[RPBE//rev-vdW-DF2] IrH(CO)4 on Ir(111) with 5.8 preadsorbed CO per nm², 1.03 nm² cell (remark: the same calculation in rev-vdW-DF2 missed its lab check on clean surfaces; the layer rearranges into a higher form than its reference, and a lower one may exist; an adsorbed state may be short-lived; it may split as it lands): adsorption energy (negative if bound) = 0.10 eV
[r2SCAN+rVV10//rev-vdW-DF2] Ru(cymene)(chd) adsorbed on Ru(10-15) precovered with 0.6 cymene per nm², 1.69 nm² cell, chd: 1,3-cyclohexadiene, cymene: p-cymene (remark: the same calculation in rev-vdW-DF2 missed its lab check on clean surfaces; an adsorbate's ring lies on the surface, and has nearly left its metal; it may split as it lands; the search may have missed a lower arrangement of the layer): adsorption energy (negative if bound) = -5.83 eV, change in adsorption energy from the clean surface (positive if weaker) = 0.56 eV
[RPBE//rev-vdW-DF2] Al(CH3CH(CH2)CH3)3 adsorbed on Al-terminated θ-CuAl2(001) precovered with 1.6 hfac per nm², 1.83 nm² cell, hfac: hexafluoroacetylacetonate (remark: the same calculation in rev-vdW-DF2 missed its lab check on clean surfaces; the surface itself rearranges; it may split as it lands): adsorption energy (negative if bound) = 1.21 eV
[RPBE//rev-vdW-DF2] NiCp(NO) adsorbed on Ni-terminated δ-Ni2Si(100) (axes b < a < c) precovered with 7.6 H per nm², 1.05 nm² cell (remark: the same calculation in rev-vdW-DF2 missed its lab check on clean surfaces; the layer rearranges into a higher form than its reference, and a lower one may exist): adsorption energy (negative if bound) = -0.82 eV
[RPBE-D3//r2SCAN+rVV10] MgCp2 adsorbed on amorphous SiO2 with 4.1 OH per nm², coverage 0.69 per nm², intact (remark: the same calculation in r2SCAN+rVV10 missed its lab check; partly dissociated, with a bond stretched by over 18%; one small patch, and a learned potential made the glass; the surface is metastable, as it has a lower form): adsorption energy (negative if bound) = -1.13 eV
[rev-vdW-DF2//r2SCAN+rVV10] adsorption of SF6 on fluorinated anatase TiO2(101) bearing 5.2 terminal and 5.2 bridging F per nm², coverage 0.86 per nm², intact (remark: not checked against measurements): adsorption energy (negative if bound) = -0.16 eV
[r2SCAN+rVV10] NH2 adsorbed on β-Si3N4(0001) with 6.0 Si-H and 6.0 NH per nm², coverage 0.67 per nm², intact (remark: not checked against measurements; at best metastable, as a reacted form is lower in r2SCAN+rVV10): adsorption energy (negative if bound) = -0.31 eV
[optB88-vdW//rev-vdW-DF2] C2H2 adsorbed on Rh(100) (remark: the same calculation in rev-vdW-DF2 missed its lab check): adsorption energy (negative if bound) = -3.20 eV, formation energy (against CH4(g) and H2(g)) = 1.23 eV